Computed values

| crystal | space group | functional | result |
|---|---|---|---|
| Cl₄Cs₂RbTl | P2/m | r2SCAN+rVV10 | NN Tl–Cl separation 3.24 Å; NN Rb–Cl separation 3.26 Å; NN Cs–Cl separation 3.42 Å |
| CsF₆RbSe | P3m1 | DFT-HSE06 | calculated smallest valence-to-conduction band separation at the same k-point 6.06 eV; calculated energy gap including spin-orbit interaction 5.60 eV |